Calculated properties

r2SCAN+rVV10 run on adsorbate-free Si(100) with buckled Si-Si dimers in a p(2×2) arrangement, surface Si atom (bonded to 3 Si, and to C of the adsorbate; 0.4 Å below the adsorbate-free surface's top heavy atom) beside intact adsorbed HCHO, coverage 0.85 × 10¹⁴ cm⁻² finished: min. Si-Si bond distance = 2.33 Å, max. Si-Si bond distance = 2.34 Å, r(Si_surf–C_ads) = 1.96 Å